1. Br6K2NaPu (P21/c): r²SCAN+rVV10 mean atomic volume 32.8 Å³/atom
2. Au2PdZn6 (C2/m): r2SCAN meta-GGA mean atomic volume 14.7 Å³/atom